First-principles data

Formula; Symmetry; System; Theory; Remark; Calculated electronic band gap [eV]; experiment
TiSn2S4Se2; P-3m1; -; HISS; -; 1.3; -
Al7As2Sb5; R3m; +2% uniaxial strain along [11-20]; HSE06; -; 1.0; -
ScHf3Nb2 intermetallic; P-62m, No. 189; cell parameters taken from ScHf3Zr2; PBEsol+SOC; -; 0.0; -
BaPtInSn2 intermetallic; Imm2, No. 44; (001)-plane biaxial strain: +1.6%; HSE06; -; 0.0; -
PdPtGe; P63mc; -; r2SCAN; -; 0.0; -
Nb2Pd intermetallic; Fmmm, No. 69; (100)-plane biaxial strain: +1%; OFR2; -; 0.0; -
WRe2S5Te; Cm, No. 8; -; rVV10; -; 0.0; -
Sn3Si2Ge; Imm2, No. 44; (001) biaxial strain, ε∥ = -1.5%, ε⊥ = 0; HSE06; -; 0.8; -
tin hafnium oxide (SnHfO4); Pmmm, No. 47; cell parameters taken from SnGeO4; r²SCAN+D3(BJ)-ATM; -; 4.2; -
Ge3C5; P1; -; r2SCAN; -; 0.2; -
CaNb2O6; C2/m; +1% biaxial strain in the (001) plane; PBEsol+DMFT; -; 4.8; -
GdYIr3Ga intermetallic; R3m, No. 160; -; r²SCAN+SOC; -; 0.0; -
gallium niobium oxide (GaNbO4); I-4, No. 82; uniaxially strained by +2% along [110], zero transverse strain; GW (G₀W₀@HSE06); -; 7.5; -
LaCuOSe; P4/nmm, No. 129; -; HSE06; -; 2.7; band gap 2.8 eV (ZrCuSiAs type)
Ga5AlP4Sb2; Pmm2; -; r2SCAN; -; 0.7; -
NbSi4C5; I-4; -; HSE06; -; 0.0; -
SnSi3; R3m; -; evGW@r²SCAN; -; 0.7; -
Cu2CdVS2Se2; Fmm2, No. 42; -; MS-PBEl; -; 0.0; -
Zr2SnS5Se; P3m1, No. 156; -; HSE06+D3(BJ); -; 1.2; -
tin lead sulfide (SnPbS2); Pm, No. 6; -; r²SCAN+rVV10+SOC; doubtful: the cells may differ in a second way, such as a distortion that only some of them made, so their differences needn't come from the stated change; 0.4; SnPbS2 (Pnma): optical gap 1.05 eV
SrMgAu2In2 intermetallic; P-3m1, No. 164; -; AM05; -; 0.0; -
HfTiAuCu intermetallic; P4mm, No. 99; -; r²SCAN+rVV10; -; 0.0; -
Ca4Fe intermetallic; Pm-3m, No. 221; cell parameters taken from Ca4Pt; HISS; -; 0.0; -
ScAu4Zn intermetallic; P-1, No. 2; -; HSE06; -; 0.0; -